DFT results

Q: What does HSE06 ΔSCF on r2SCAN+rVV10 geometries give for a surface In atom (bonded to 4 O, and to C of the adsorbate; 1.3 Å below the adsorbate-free surface's top heavy atom) beside intact adsorbed MgCp2 on amorphous InGaZnO4 bearing 6.9 OH groups per square nanometer (adsorbed at an areal density of 0.86/nm²) (remark: its lab check passed, but had no case like this; one small patch, and a learned potential made the glass; the surface is metastable, as it has a lower form; partly dissociated, with a bond stretched by over 18%; a bond of the surface opens)?
A: The ΔBE(In 3d5/2) vs. the substrate peak is 0.36 eV.

Task: estimate the PBEsol ΔSCF on r2SCAN+rVV10 geometries result for a surface In atom (bonded to 5 O, and to O of the adsorbate; 1.7 Å below the adsorbate-free surface's top heavy atom; one of 3 alike) beside the adsorbed product of the step OH* + MeSO3H → O3SMe* + H2O on hydroxylated bixbyite In2O3(111), with 3.4 bridging OH per nm² (coverage 0.56 per nm²) (remark: its lab check passed, but had no case like this; the product may have lower forms).
Answer: ΔBE(In 3d5/2) vs. the substrate peak 0.36 eV